Computed values

AsSbSc2Se4Te2 in No. 6 by LDA => effective mass of electrons 0.48 mₑ